DFT results

When wurtzite AlN co-doped with Mg (25% of cation sites) and Sn (25% of cation sites) (stress-free, one quasi-random Al24Mg12Sn12N48 cell) is calculated with GGA-PBEsol (remark: not checked against measurements), the unit-cell parameter a is 3.270 Å and the unit-cell dimension along the c axis is 5.223 Å. When an In atom (bonded to 5 O; 3.06 Å from the defect) at an O vacancy (charge +2; the missing O was bonded to 2 In and 1 Zn; nearest metals In at 2.3 Å, In at 2.4 Å, Zn at 2.8 Å, In at 2.8 Å and In at 3.1 Å) in amorphous multicomponent oxide with In, Ga and Zn cations in a mole ratio of 2:1:2 is calculated with r²SCAN (remark: such values missed their lab check, which had only other elements; a learned potential made the glass), the C_Q (e²qQ/h) of ¹¹⁵In is -230 MHz and the asymmetry parameter η of the electric field gradient tensor is 0.86. When formation of cyclo[C(CHC)CHCHCHCH]* and H* from cyclo[C(CHCH)CHCHCHCH]* on the Ru(0001) facet is calculated with optB88-vdW//rev-vdW-DF2 (remark: the same calculation in rev-vdW-DF2 missed its lab check), the forward barrier E$_{a}$,fwd, referenced to the adsorbed reactant is 0.40 eV. When an unsupported ($\bar{1}$01) nanosheet comprising 8 cationic layers of m-HfO$_{2}$ (P21/c) (with 3 × (O replaced by NH) on each face per 35 Å² cell) is calculated with one-shot HSE06 on r²SCAN+rVV10 orbitals and geometries (remark: not checked against measurements; sensitive to the arrangement of H; the k-mesh can miss a band edge), the electron affinity from the bulk CBM, averaged over both surfaces is 0.41 eV.